Computed values

A7 antimony, (0001)-plane biaxial strain: +1%; DFT-PBE (remark: doubtful); electronic density of states near the Fermi level (within about 0.2 eV): 0.054 states/eV per atom
alpha-nickel(II) sulfide in No. 194, uniaxially strained by -0.8% along [1-100]; DFT-r2SCAN; electronic density of states near the Fermi level (within about 0.2 eV): 0.641 states/eV per atom; directionally averaged bare plasma frequency: 4.489 eV; direction-averaged resistivity scaling figure of merit (ρ_0λ): 10.98 10⁻¹⁶ Ω m²; E_strain: 0.164 meV/atom; stress along the uniaxial loading direction (positive for tension): -0.555 GPa